Calculated properties

Task: estimate the PET-OMat-S (machine-learned potential) result for AgCuRu [P3m1].
Answer: ΔEf 0.33 eV atom⁻¹

Task: estimate the MACE-MPA-0 (machine-learned potential) result for NaS4I [I4_1/amd].
Answer: ΔEf -0.12 eV atom⁻¹

Task: estimate the PET-OMAD-S (machine-learned potential) result for Sr3PbTe4 [Pm-3m].
Answer: ΔEf -1.40 eV atom⁻¹

Task: estimate the r2SCAN result for Mg2ZnO3 [P-3m1].
Answer: ΔEf -2.55 eV atom⁻¹

Task: estimate the PBEsol result for Rh3Cu [P-6m2].
Answer: ΔEf 0.08 eV atom⁻¹

As measured, SnS (Pnma) has a formation enthalpy of -100 kJ/mol (298 K).
Task: estimate the PET-MAD-S 1.6 (machine-learned potential) result for SnS [P4_2/mmc].
Answer: ΔEf -0.14 eV atom⁻¹

Task: estimate the PET-MAD-S 1.6 (machine-learned potential) result for Ti2CIn MAX phase.
Answer: ΔEf -0.83 eV atom⁻¹

Task: estimate the PBEsol result for Au2AgIn [P3m1].
Answer: ΔEf 0.00 eV atom⁻¹

Q: What does PET-OMAD-S (machine-learned potential) give for CaPb3Te4 [Pm-3m]?
A: The ΔEf is -0.69 eV atom⁻¹.

Task: estimate the rSCAN result for ScGaN2 [P3m1] (remark: doubtful: it includes the strain energy of another functional's geometry).
Answer: ΔEf -1.20 eV atom⁻¹

Task: estimate the PBE result for Cu3AlIn2O6 [C2/m] (remark: doubtful: it includes the strain energy of another functional's geometry).
Answer: ΔEf -1.36 eV atom⁻¹

Task: estimate the MACE-MPA-0 (machine-learned potential) result for PdRh3 [Pm-3m].
Answer: ΔEf 0.09 eV atom⁻¹

Q: What does MACE-MPA-0 (machine-learned potential) give for Ru3Ag [P4/mmm]?
A: The ΔEf is 0.36 eV atom⁻¹.

Task: estimate the SevenNet-0 (machine-learned potential) result for Hf2CO [P-3m1].
Answer: ΔEf -1.75 eV atom⁻¹

In experiments on NbC (Fm-3m), the formation enthalpy is -33.7 kcal/mol (B1, 298 K).
Task: estimate the SCAN result for B1 NbC.
Answer: ΔEf -0.65 eV atom⁻¹

Task: estimate the AM05 result for Al2CGe [P63/mmc].
Answer: ΔEf -0.02 eV atom⁻¹

Task: estimate the r2SCAN result for HfGeO4 [I4_1md] (remark: doubtful: it includes the strain energy of another functional's geometry).
Answer: ΔEf -2.79 eV atom⁻¹

Q: What does SevenNet-l3i5 (machine-learned potential) give for layered perovskite K2ZnF4?
A: The ΔEf is -2.67 eV atom⁻¹.

Task: estimate the r2SCAN result for HfNb2N3 [I4/mmm].
Answer: ΔEf -1.41 eV atom⁻¹

Task: estimate the r2SCAN result for TaTiWC3 [I4mm].
Answer: ΔEf -0.59 eV atom⁻¹

Measurements on K2PtBr4 (P4/mmm) find a formation enthalpy of -915 kJ/mol (298 K).
Q: What does LDA give for K2PtBr4 [P4/mmm]?
A: The ΔEf is -1.37 eV atom⁻¹.

Task: estimate the PBEsol result for La4Sb3P [Pm-3m].
Answer: ΔEf -1.27 eV atom⁻¹

Task: estimate the PW91 result for TiAgAl2 [P4/mmm].
Answer: ΔEf -0.31 eV atom⁻¹

Q: What does r2SCAN give for SnZnO2 [I-42d]?
A: The ΔEf is -1.17 eV atom⁻¹.